DFT results

tetragonal AgGa₂LiTe₄ in I4̄, no. 82, K at the Ag position, 1 in 4; PBEsol; substitution energy: -0.46 eV
cubic ordered Sn₀.₃₇₅Si₀.₁₂₅Ge₀.₅ in P4̄3m, no. 215, Sb at the Sn position, 1 in 12; PET-OMat-S (machine-learned potential); substitution energy: 0.29 eV
TiNbCo4 in F-43m, Sc substituting for Nb, 1 in 4; PBEsol; substitution energy: -0.40 eV
rhombohedral IrRu₅ in R32, no. 155, Co at the Ir position, 1 in 4; PET-OMat-S (machine-learned potential); substitution energy: 0.60 eV
trigonal MoNbS₃Se in P3m1, no. 156, Br at the S position (site 2 of 3), 1 in 12; PET-MAD-S 1.6 (machine-learned potential) (remark: doubtful: it includes the strain energy of another functional's geometry); substitution energy: 0.81 eV
tetragonal ordered Sc₀.₇₅In₀.₂₅N in P4/mmm, no. 123, C at the N position (next to 1 In and 5 Sc), 1 in 16; SevenNet-l3i5 (machine-learned potential); substitution energy: 2.80 eV
monoclinic ordered Ge₀.₄Si₀.₆ in Cm, no. 8, Mg at the Si position (next to 1 Ge and 3 Si), 1 in 18; PBE (remark: doubtful: it includes the strain energy of another functional's geometry); substitution energy: 1.75 eV
monoclinic MoS₂Te₂W in Cm, no. 8, Sb at the Mo position, 1 in 6; r²SCAN+rVV10 (remark: doubtful: it includes the strain energy of another functional's geometry); substitution energy: 4.69 eV
monoclinic CuF₄In in C2/m, no. 12, Ge at the In position, 1 in 5; MACE-MPA-0 (machine-learned potential); substitution energy: 0.82 eV
trigonal ordered In₀.₅Ga₀.₅N in P3m1, no. 156, Sn at the Ga position, 1 in 9; PBE; substitution energy: 1.36 eV
rutile germanium dioxide, Ga at the Ge position, 1 in 8; PBEsol (remark: doubtful: it includes the strain energy of another functional's geometry); substitution energy: 0.91 eV
trigonal C₃MoNbW in P3m1, no. 156, N at the C position (next to 3 Mo and 3 Nb), 1 in 12; PET-OMAD-S (machine-learned potential); substitution energy: -1.76 eV
rhombohedral calcium sulfide (CaS) in R3̄m, no. 166, P at the S position, under +1.2% of biaxial strain in the (111) plane, 1 in 16; PBEsol (remark: doubtful: it includes the strain energy of another functional's geometry); substitution energy: 3.55 eV
La2Ti2O7 in Cmc21, Y substituting for La (12-fold site), 1 in 8; PBE (remark: doubtful: it includes the strain energy of another functional's geometry); substitution energy: -0.40 eV
demicheleite-(Br) (bismuth sulfobromide), Pb at the Bi position, 1 in 8; MACE-MPA-0 (machine-learned potential) (remark: doubtful: it includes the strain energy of another functional's geometry); substitution energy: 0.08 eV
trigonal molybdenum phosphide (MoP) in P3m1, no. 156, As at the P position, under -0.8% of biaxial strain in the (0001) plane, 1 in 18; PBEsol (remark: doubtful: it includes the strain energy of another functional's geometry); substitution energy: 1.17 eV